Q: What does HSE06@PBE give for Al4TeSe2S (space group P3m1, #156) (under uniaxial strain of +1.6% in the [1-100] direction)?
A: The calculated min. direct gap is 1.859 eV.